With ωB97M-V/SMD//B3LYP-D4, we obtain for the intermediate in the aqueous cleavage of the Si-Ge bond of Si(GeH3)(OH)2-GeH3 (a cluster model of SiGe) by HF (1 further explicit water, etchant at 1 mol/L, associative path; at this point: adduct) a Si-Ge Wiberg bond order (bond to the leaving group) of 0.91, an intrinsic atomic orbital charge on the central Si of 1.22 e, an intrinsic atomic orbital charge on the leaving Ge of 0.16 e and a Si-F Wiberg bond order (new bond) of 0.44.
With r2SCAN on HSE06 geometries, we obtain for an Au-for-Si substitution (Au_Si) in 3C-carborundum (No. 216) (3C polytype, charge 0, spin 3/2, about Td symmetry, nucleus: Si with 4 C at 1.88 to 1.89 Å, 5.34 Å from the atom with the most spin, mean of 12 alike) a net spin on the atom (in its Voronoi cell) of 0.000 electrons.
Calculations on Br-substituted ZnTe (F-43m, 1.56% Br occupancy on the Te site, 2.8×10²⁰ cm⁻³) (periodic array of neutral dopants, at the undoped r2SCAN+rVV10 lattice, no spin-orbit coupling) with LAK on r2SCAN geometries (remark: not checked against measurements) yield an energy of the conduction valley at L relative to the band edge (undoped host) of 0.255 eV and a change on doping in the energy of the conduction valley at L relative to the band edge of 0.148 eV.
With harmonic transition-state theory on RPBE//rev-vdW-DF2, we obtain for the reaction chd* → cyclo[CH2CHCHCHCHCH]* + H* on Ru(0001) precovered with 1.3 PhEt per nm² (1.59 nm² cell, PhEt: ethylbenzene, chd: 1,3-cyclohexadiene) (remark: any barrier to entering the layer is left out; may be too fast, as any rise to the separated fragments isn't counted) a log10 of the reaction probability per collision from the gas (300 °C, if the layer doesn't block it) of -5.7.
With HISS, we obtain for a Si vacancy near the interface of HfO2/SiO2 on Si(110) (4.4 Å into the Si from interface 1, the upper (110) face of Si against SiO2, at a site bonded to 4 Si, Fermi level at the VBM of Si, against Si) (remark: one site in one model; not checked against measurements) a formation energy (charge +2) of 4.06 eV and a formation energy (charge -1) of 5.26 eV.
Calculations on the Ge–P complex (Ge_Si–P_Si) in beta-trisilicon tetranitride (net spin 1 μB at charge 0 and 0 μB at charge -1, in a metastable form at charge 0) with r2SCAN meta-GGA (remark: one charge is never the lowest (negative U); it has rearranged away from the named sites; such energies were too low in their lab check) yield a vertical photoionization energy (electron release from charge -1) of 4.41 eV and a vertical emission energy if radiative (hole capture at charge -1) of 0.58 eV.
With DD-r2SCAN, we obtain for substitutional Ti (Ti_C) in diamond (carbon) (net spin 1 μB at charge +1 and 0 μB at charge 0) (remark: such barriers missed their lab check, and real ones can be far lower) a classical capture barrier from the configuration-coordinate curves (hole capture at charge 0) of 0.01 eV and a Marcus capture barrier (hole capture at charge 0) of 0.01 eV.
Calculations on interstitial F at the coincidence interface of Si-terminated NiSi2(111) with O-terminated α-quartz SiO2(0001) (one solute atom per 0.88 nm², matched at 7:4 surface cells, rotated by 19.1°, SiO2 strained by 2.4% and 2.4%) with RPBE (remark: not checked against measurements; an idealized interface, with no sites tried inside the SiO2; the partner has distorted) yield a segregation energy from an interstitial site in bulk NiSi2 (negative if bound) (most stable site) of -3.80 eV.
Calculations on the oxygen vacancy with added fluorine near the interface between Si4O5N2 and (001) silicon (0.6 Å into the Si from interface 2) with HSE06 hybrid DFT (remark: one site in one model; a nearby site is lower; a lower state of another sort isn't counted; not checked against measurements) yield a binding energy (positive if bound) relative to interstitial F 5.3 Å into the Si (Fermi level at the VBM of Si) of 1.26 eV, a binding energy (positive if bound) relative to interstitial F 5.3 Å into the Si (Fermi level at mid-gap of Si) of 1.32 eV and a binding energy (positive if bound) relative to interstitial F 5.3 Å into the Si (Fermi level at the CBM of Si) of 1.66 eV.
Calculations on Mg- and Nb-codoped o-ZrO2 (Pca2₁), Mg at 3.12% and Nb at 6.25% of the cation sublattice (stress-free, one quasi-random Zr29Nb2MgO64 cell, uniform polarization reversal with the polar and spacer layers swapping roles) with HSE06 on r2SCAN+rVV10 geometries (remark: not checked against measurements; the band's highest image may be no saddle; may be too low, as this method's own top may lie elsewhere; another path to the same state is lower) yield a switching barrier of 26.8 meV per formula unit.
With harmonic transition-state theory on rev-vdW-DF2, we obtain for the elementary step SiHCl3* → SiHCl2* + Cl* at the Si/Ti-terminated (0001) surface of Ti5Si3 (remark: this method missed its lab check on barriers; the program warned about an electronic state; the saddle has no imaginary mode on a rigid slab; the barrier may be too low, as DFT didn't follow the whole path; it probably has a faster way to split) a log10 of the forward rate constant in s⁻¹ (200 °C) of 12.3, a log10 of the forward rate constant in s⁻¹ (300 °C) of 12.4, a log10 of the forward rate constant in s⁻¹ (400 °C) of 12.5 and a log10 of the backward rate constant in s⁻¹ (300 °C, per site at unit coverages) of -4.2.
Calculations on Si on Sn's site in rutile SnO2 (P42/mnm) (net spin 1 μB at charge +1 and 0 μB at charge 0) with r2SCAN meta-GGA (remark: one charge would lose its carrier to a band; this method missed its lab check) yield a transition level above valence band (+1/0) of -0.10 eV and a transition level below conduction band (+1/0) of 1.87 eV.
Calculations on a Cr interstitial (Cr_i) in cubic dysprosium sesquioxide with DD-RSH-CAM (remark: a lower state may be missing; less sure for a partly filled d or f shell; the host's gap may be too wide; this method missed its lab check) yield a transition level above valence band (+4/+3) of 0.62 eV, a transition level below conduction band (+4/+3) of 6.11 eV, a transition level above valence band (+3/+2) of 3.66 eV, a transition level below conduction band (+3/+2) of 3.07 eV, a transition level above valence band (+2/+1) of 5.23 eV and a transition level below conduction band (+2/+1) of 1.50 eV.
Calculations on the reaction Nb-O + CH3OH → Nb-OCH3 + H-O of one molecule with one Nb-O bond in Nb2O5 (amorphous) (at one 3.39 Å bond picked for a low transition state, with the attacked Nb bonded to 5 O, and the leaving O to 2 Nb at angles of 113° and 134° to the bond) with transition-state theory on r2SCAN+rVV10 (remark: not checked against measurements; a learned potential made the glass; other bonds change too; may be several orders of magnitude too high; the search is unsure in glasses with a metal; rough, as the saddle's unstable mode wasn't resolved; the attacked bond doesn't fully break; counted from a lower form of the glass; no tunnelling or back reaction) yield a log10 of the rate per bond in s⁻¹ (in equilibrium with the gas at 1 bar, 25 °C) of 9.2.
With r2SCAN+rVV10, we obtain for the band of the C-H stretch of CH3 bonded to N (the 2nd highest in wavenumber of 3 such; 2 modes per cell) at the reacting site after the step SiMe3(NMe2) → SiMe3* + NMe2* on pristine MgO(100) (1.4 nm² cell) (remark: such values missed their lab check in r2SCAN+rVV10; the product may have lower forms) a harmonic wavenumber (intensity-weighted mean) of 2861 cm-1, an anharmonic wavenumber (Morse estimate) of 2729 cm-1 and a harmonic wavenumber with D in place of H of 2087 cm-1.
Calculations on Ir(EtCp)(CO)2 + CH3 → Ir(cyclo[C(CHCH3)CHCHCHCH])(CO)2 + CH4 in the gas phase with ωB97M-V//ωB97X-D3(BJ) (remark: this method missed its lab check on activation energies) yield an activation enthalpy at 298 K (from separated reactants, doublet path) of 36.5 kJ/mol.
With r2SCAN on HSE06 geometries, we obtain for the Al–Ti complex (Al_Si–Ti_Hf) in zircon-type hafnium(IV) silicate (charge 0, spin 1/2, about Cs symmetry) a net spin on all the Al atoms of -0.01 electrons, a net spin on all the Hf atoms of -0.01 electrons, a net spin on all the O atoms of 1.05 electrons, a net spin on all the Si atoms of 0.00 electrons and a net spin on all the Ti atoms of -0.03 electrons.
With HSE06-D3(BJ)//r2SCAN+rVV10, we obtain for the etch step (*O)2SiF2 + HF(g) → (*O)SiF3 + *OH (HF breaking the Si-O back bond, with a neighbouring group of the surface as the proton's relay; once the site has reacted with 1 HF) on a-SiO2 (1.4 free OH nm⁻²) (at the Si that starts bonded to F at 1.58, F at 1.58, O at 1.59 and O at 1.61 Å, whose 1.61 Å bond breaks, 1.45 nm² cell) (remark: r2SCAN+rVV10 missed its lab check on barriers; a higher saddle may lie on the way; one patch of a glass that a learned potential made; one site of one small amorphous model; other bonds change too; the surface is metastable, as it has a lower form) an activation barrier (from the adsorbed state) of 1.30 eV, a transition-state energy (relative to the separated reactants) of 0.86 eV, a reverse barrier of 1.69 eV and an overall barrier (largest rise from any state to a later one) of 1.30 eV.
With optB88-vdW//rev-vdW-DF2, we obtain for the reaction 7 Al(CH3CH(CH2)CH3)3(g) + ZrCl4(g) → ZrAl3(s) + 4 Al(CH3CH(CH2)CH3)2Cl(g) + 13 CH3C(CH2)CH3(g) + 13/2 H2(g) (remark: this method missed its lab check, putting depositions too far uphill) an electronic reaction energy of 8.34 eV, a reaction free energy with each gas at 1 bar (200 °C) of -4.51 eV, a reaction free energy with each gas at 1 bar (300 °C) of -6.80 eV and a reaction free energy with each gas at 1 bar (400 °C) of -9.10 eV.
With PBE0-D3(BJ)/SMD//B3LYP-D4, we obtain for the breaking of the silicon-silicon bond in SiH2(SiH3)-SiH3 (a molecular model of silicon) by the F⁻ ion in water (6 further explicit waters, etchant at 1 mol/L, associative path) (remark: this method missed its lab check) a Gibbs energy of the reactant complex relative to the separated reactants (25 °C) of 31.0 kJ/mol, a Gibbs energy of the first transition state relative to the separated reactants (Si-F forms, 25 °C) of 64.4 kJ/mol, a Gibbs energy of the first intermediate relative to the separated reactants (adduct, 25 °C) of 53.6 kJ/mol, a Gibbs energy of the second intermediate relative to the separated reactants (with the bond broken and a new group on the center, 25 °C) of 101.9 kJ/mol, a Gibbs energy of the third intermediate relative to the separated reactants (with the bond broken and a new group on the center, 25 °C) of 98.3 kJ/mol and a Gibbs energy of the fourth transition state relative to the separated reactants (2 H transfers, 25 °C) of 108.6 kJ/mol.
With r2SCAN on HSE06 geometries, we obtain for F on O's site next to Y on Hf's site in HfZrO4 (Pc) (polar orthorhombic phase, Hf and Zr in alternate (001) planes, charge -1, spin 1/2, on the O site with 1 Hf and 2 Zr at a mean 2.11 Å, about C1 symmetry, nucleus: Zr with 6 O at 2.11 to 2.39 Å and 1 F at 2.18 Å, with the most spin) (remark: not checked against measurements; this charge is never the stable one) a quadrupole coupling eQVzz/h of ⁹¹Zr of 21.2 MHz.
Calculations on an O vacancy with one H 2.3 Å away (charge 0; as H on metal; the missing O was bonded to 3 Ga; the metals nearest to the vacant site are Ga at 1.6 Å, Ga at 1.7 Å, Ga at 1.9 Å, Zn at 3.2 Å and Ga at 3.3 Å) in a-Ga-Zn-O (cation ratio Ga:Zn = 5:1) with HSE06 on r2SCAN geometries (remark: not checked against measurements; a learned potential made the glass; this form is never the stable one in HSE06) yield a standard deviation of the whole ESR pattern from In, Ga and H hyperfine splittings of 72.2 mT, a standard deviation of the whole ESR pattern from In, Ga and H hyperfine splittings (without the nucleus that adds most) of 28.1 mT and a participation ratio of the spin (as a share of a cell of about 170 atoms) of 0.041.
Calculations on an O atom (bonded to 2 Si at 1.62 to 1.65 Å with an angle of 127°; 2.8 Å from the defect's centre; 4.3 Å into the amorphous SiO2 from the electrode's outer plane) at N on O's site (1.9 Å into the amorphous SiO2 from the electrode's outer plane) in a stack of amorphous SiO2 sandwiched between TiN(001) electrodes with 1.7 additional O atoms/nm² with r2SCAN ΔSCF (remark: atoms' shifts narrowly missed their lab check; one small model of the interface; the oxide's binding energies are probably too high) yield a core-level O 1s binding energy (from the Fermi level, calibrated to one measured line) of 532.49 eV.
Calculations on the Ca–vacancy complex (Ca_Al–Va_Al) in 2H-aluminium nitride (net spin 0 μB at charge 0 and 1 μB at charge -1) with r2SCAN + one-dimensional multiphonon theory with HSE06 coupling (remark: a lower electronic state was found; the spin is unsure; other routes probably dominate; such values missed their lab check badly, and real capture can be far faster) yield a direct multiphonon capture cross-section at 300 K (hole capture at charge -1) of 1.6e-17 cm².
With r2SCAN-D4/SMD//B3LYP-D4, we obtain for the aqueous reaction of the HF2⁻ ion with Zr(OH)3-NHZr(OH)3 (a model cluster for the oxidised surface of zirconium nitride) that breaks the Zr–N bond (3 further explicit waters, etchant at 1 mol/L, a path on which the metal first binds the new group) (remark: this method missed its lab check; the metal has fewer neighbors than in many solids, so may react far more easily than its film; the metal may hold too few waters; ωB97M-V's barriers on metals are below measured ones; forms with a further bridge, which can be much lower, were left out) a Gibbs energy barrier at 25 °C (largest rise from the reactants or any minimum reached first) of 61.4 kJ/mol and a log10 of the Eyring rate per bond in s⁻¹ (25 °C, 1 mol/L of etchant) of 2.0.
Calculations on the gas-phase dissociative ionization e⁻ + YCl2(OtBu) → YCl(OtBu) + Cl⁺ + 2 e⁻ with PBE0-D3(BJ)//ωB97X-D3(BJ) (remark: not checked against measurements) yield a thermochemical threshold energy at 0 K of 18.18 eV.
With transition-state theory with Eckart tunneling on ωB97M-V//ωB97X-D3(BJ) (ωB97X-V for some structures), we obtain for the gas-phase addition reaction of WOF4 with HF giving W(OH)F5 (remark: not checked against measurements; may be far slower at low pressure) a log10 of the rate constant in cm³ molecule⁻¹ s⁻¹ (100 °C, high-pressure limit) of -21.6, a log10 of the rate constant in cm³ molecule⁻¹ s⁻¹ (200 °C, high-pressure limit) of -19.8, a log10 of the rate constant in cm³ molecule⁻¹ s⁻¹ (300 °C, high-pressure limit) of -18.6 and a log10 of the rate constant in cm³ molecule⁻¹ s⁻¹ (400 °C, high-pressure limit) of -17.8.
Calculations on a surface Zr atom (bonded to 6 O; 1.3 Å below the adsorbate-free surface's top heavy atom) beside the adsorbed product of the step O-H* + (O)2Zr(NMe2)2* → (O)3Zr(NMe2)* + HNMe2 (earlier: Zr(NMe2)4 binds at O-H and loses NMe2 as HNMe2, then the grafted group loses NMe2 as HNMe2 to another O-H) on surface-hydroxylated m-ZrO2(-111) (4.5 OH_br/nm²) (coverage 0.75 per nm²) with r2SCAN ΔSCF on r2SCAN+rVV10 geometries (remark: its lab check passed, but had no case like this; its calibration, in a metal, may not carry over; the product may have lower forms; less sure, as electrons probably drifted into a level that the hole pulls down; less sure for a transition metal in a compound) yield a core-level Zr 3d5/2 binding energy (from the vacuum level of the adsorbate-free surface, calibrated to one measured line) of 186.40 eV.
Calculations on vacancy-mediated migration of Re in tungsten monocarbide (No. 187) (on W's site, paired with a vacancy of W) with r2SCAN meta-GGA (remark: this method missed its lab check) yield an activation energy of diffusion at a fixed vacancy concentration of 4.07 eV.
Calculations on a (101) superlattice of rutile TiO2 and HfO2 (3 and 1 cation planes in turn, stress-free, space group P21/c, the ideal rutile cell's axes) with r2SCAN+rVV10 (remark: this method missed its lab check; the rutile cell can't hold a distortion that may lower it; functionals disagree on whether it's polar; undoped rutile TiO2 comes out much too soft) yield a soft-mode frequency along a of 57 cm-1, a soft-mode frequency along b of 48 cm-1, a soft-mode frequency along c of 57 cm-1, a soft-mode share of the ionic permittivity along a of 0.36, a soft-mode share of the ionic permittivity along b of 0.73 and a soft-mode share of the ionic permittivity along c of 0.45.
Calculations on the etch step *TaBr2 + *Br → TaBr3(g) (the Ta is an adatom, and takes Br from the terrace) on Ta(110) with 3.3 Br per nm² on its terrace (1.23 nm² cell) with r2SCAN+rVV10 (remark: other bonds change too; the open-shell product is less sure) yield a zero-point correction to the reaction energy (to the separated products) of -0.03 eV.
Calculations on diffusion of the pair of substitutional Sb and a vacancy on Si sites along the Σ11 (113)[1-10] symmetric tilt grain boundary in fluorite NiSi2 with r2SCAN meta-GGA (remark: not checked against measurements; may depend on the cell's width) yield a segregation energy from the same defect in bulk NiSi2 (negative if bound) of -1.53 eV.